Simulation summary

[r²SCAN] LaPaTiN3 in Imm2: mean atomic volume = 14.6 Å³ per atom
[HSE] Be3GePN5 in C2: calculated Eg = 4.60 eV